crystal & symmetry & system & theory & remark & result \\
\hline
the gas-phase dissociation WCl4 → WCl3 + Cl & - & - & CCSD(T)//ωB97X-D3(BJ) & not checked against measurements & bond dissociation energy (BDE) at 0 K 3.74 eV \\
centrosymmetric orthorhombic (Pbcn) HfO₂ with Ce dopants on 6.25% of the metal sites & - & no applied stress, one SQS realization with cell contents Hf₃₀Ce₂O₆₄ & r²SCAN+rVV10 & - & smallest of the three pseudocubic lattice parameters 4.946 Å; intermediate pseudocubic lattice constant 5.216 Å; maximum pseudocubic lattice parameter 5.700 Å \\
HfSiO4 & I41/amd & As on O's site & r²SCAN with HSE06 band edges & an unsure finite-size correction; a charge may not be stable; the host's gap may be too narrow; this method missed its lab check & ε(+3/+2) − Ev 2.72 eV; Ec − ε(+3/+2) 4.52 eV \\
atomic chlorine on bare m-ZrO₂(-111) & - & adsorbate surface density 0.75 × 10¹⁸ m⁻² & r²SCAN+rVV10 & - & adsorption-induced deformation energy of the surface 2.09 eV; interaction energy of the deformed adsorbate and surface -3.78 eV; nonlocal dispersion component of E_ads -0.20 eV; change in vibrational zero-point energy (ZPE) due to adsorption 0.03 eV; maximum harmonic frequency of the adsorbate 292 cm^-1 \\
a-Ga₂O₃ & - & O atom (bonded to 4 Ga; 3.22 Å from the defect) at interstitial H (charge -1; as a hydroxyl; nearest metals Ga at 2.6 Å, Ga at 2.6 Å, Ga at 2.8 Å, Ga at 2.9 Å and Ga at 3.1 Å) & r²SCAN & not checked against measurements; a learned potential made the glass; metals trap two of the electrons, and in HSE06 such forms are almost never as stable as charge +1; includes a lasting rearrangement of the glass; without the cell's charged background, about 0.2 eV higher per unit of positive charge; with the core hole its sign may differ & initial-state ΔBE(O 1s) vs. the O mean in the defect-free film -0.56 eV; initial-state O 1s core-level binding energy shift relative to the same atom in the defect-free structure -0.16 eV \\
amorphous In-Ga-O with In:Ga = 1:1 & - & O atom (neighbours In at 2.09 Å (which has 6 O), In at 2.11 Å (6 O), In at 2.24 Å (5 O), In at 2.26 Å (6 O); 3.19 Å from the defect) at an O vacancy (charge +2; the missing O was bonded to 1 In and 2 Ga; nearest metals Ga at 1.9 Å, In at 2.5 Å, Ga at 2.7 Å, In at 3.4 Å and Ga at 3.5 Å) & r²SCAN with a full core hole & such values missed their lab check; a learned potential made the glass; includes a lasting rearrangement of the glass & defect-induced shift of the same atom's O K-edge onset 0.17 eV; O K-edge absorption centroid shift relative to the same atom without the defect 0.28 eV \\
Cu native-oxide surrogate, Cu₂O(100) with 5.6 bridging OH per square nanometer & - & reaction [C2H3O2]* + HfCl4 → Cl* + [C2H3O2]HfCl3* at a full inhibitor layer of acetic acid (bound by AcOH + OH* → C2H3O2* + H2O; 5.6 per nm²), less one molecule per cell,, 1.43 nm² surface unit cell & r²SCAN+rVV10 & not checked against measurements & reaction energy before product desorption, relative to the separated reactants -1.47 eV \\
isolated neutral Ga–Ir atom pair & - & lowest-energy electronic solution found, vs. two non-interacting atoms & scalar-relativistic LDA & not checked against measurements & interaction energy ΔE_int at 0.35 Å 8246.9 eV; interaction energy ΔE_int at 0.4 Å 5609.1 eV; interaction energy ΔE_int at 0.45 Å 3947.1 eV; interaction energy ΔE_int at 0.5 Å 2833.6 eV; interaction energy ΔE_int at 0.6 Å 1481.8 eV; interaction energy ΔE_int at 0.7 Å 809.5 eV \\
gas-phase oxidative addition MoCp2 + Si2H6 → Mo(SiH3)2Cp2 & - & - & r²SCAN-D4//ωB97X-D3(BJ) & the same calculation in ωB97M-V missed its lab check on activation energies & enthalpy barrier at 298 K with respect to the free reactants on the triplet potential energy surface 30.9 kJ/mol \\
an adlayer of SiH3 on Si-terminated IrSi(011) (axes b < a < c) & - & 1.57 nm² cell & r²SCAN+rVV10//rev-vdW-DF2 & not checked against measurements; at best metastable in rev-vdW-DF2 & ΔEf per adsorbate at 0.6 nm^-2 vs. SiH₄(g) and H₂(g), mean -1.68 eV; ΔEf per adsorbate at 5.7 nm^-2 vs. SiH₄(g) and H₂(g), mean -1.29 eV; ΔEf per adsorbate at 6.4 nm^-2 vs. SiH₄(g) and H₂(g), mean -1.17 eV \\
the gas-phase dissociation AlMe2Et → AlMe2 + C2H5 & - & - & PBE0-D3(BJ)//ωB97X-D3(BJ) & not checked against measurements & bond dissociation energy (BDE) at 0 K 3.10 eV \\
the gas-phase protolysis WCl5 + HN(CH3)2 → W(N(CH3)2)Cl4 + HCl & - & - & ωB97M-V//ωB97X-D3(BJ) & this method missed its lab check on transition metals' reaction enthalpies; strong spin-orbit coupling is left out & ΔH_rxn at 298 K -31.4 kJ/mol; Gibbs free energy change for the reaction at 100 °C and 1 bar -26.2 kJ/mol; Gibbs free energy change for the reaction at 200 °C and 1 bar -24.4 kJ/mol; Gibbs free energy change for the reaction at 300 °C and 1 bar -22.7 kJ/mol; Gibbs free energy change for the reaction at 400 °C and 1 bar -21.0 kJ/mol \\
homonuclear pair of neutral molybdenum atoms in isolation & - & lowest-energy spin-unrestricted solution found & scalar-relativistic PBE0 & unlike r2SCAN's & net number of unpaired spins at a separation of 0.5 Å 0.00; net number of unpaired spins at a separation of 0.7 Å 0.00 \\
h-BN & P63/mmc & vacancy of B next to interstitial H, at the measured lattice, charge 0, Cs symmetry & RPBE & - & bond length r(H–N) in the defect centre 1.025 Å; H...N separation between the hydrogen of the defect and the closest acceptor it points towards 1.978 Å \\
reduced-density amorphous InGaZnO₄ (ρ = 5.53 g cm⁻³) & - & Ga atom (bonded to 4 O at 1.82 to 1.90 Å) (the lower in coupling of 2 such), quenched sample no. 7, free of defects & r²SCAN with semicore states & such values missed their lab check; a learned potential made the glass & ⁷¹Ga C_Q -20.3 MHz \\
Pca2₁ HfO₂ with Sc on 12.5% and Nb on 12.5% of the cation sites & - & zero stress, single Hf₂₄Sc₄Nb₄O₆₄ SQS, homogeneous polarization switching via the tetragonal phase & r²SCAN+rVV10 & this method missed its lab check; real films switch at far lower fields & forward-switching intrinsic Ec, from the steepest gradient of the energy–polarization path 15.0 MV/cm; backward intrinsic coercive field (maximum-slope estimate from the switching path) 16.7 MV/cm \\